compound; symmetry; functional; result
Cd₃Zn₃(BO₃)₄; R3; r2SCAN; "⟨V_Bader⟩(Cd) 15.5 Å3; ⟨V_Bader⟩(Zn) 10.4 Å3; ⟨V_Bader⟩(B) 1.6 Å3; ⟨V_Bader⟩(O) 14.0 Å3"
Y₅Mg; Cm; r2SCAN; "⟨V_Bader⟩(Y) 31.2 Å3; ⟨V_Bader⟩(Mg) 32.4 Å3"
Sc6CS5; C2/m; r2SCAN; "⟨V_Bader⟩(Sc) 10.5 Å3; ⟨V_Bader⟩(C) 18.9 Å3; ⟨V_Bader⟩(S) 24.4 Å3"
Ba₂Pt₃AgGa₄; P4̄m2; r2SCAN; "⟨V_Bader⟩(Ba) 24.4 Å3; ⟨V_Bader⟩(Pt) 26.8 Å3; ⟨V_Bader⟩(Ag) 20.9 Å3; ⟨V_Bader⟩(Ga) 16.1 Å3"